DFT results

formula; space group; theory; remark; formation energy referenced to the Fm-3m phases of PbTe and PbSe [meV per atom]
ordered PbTe0.75Se0.25; Pm-3m; LDA; doubtful: the cell and its end members may not have kept one structure; 24.84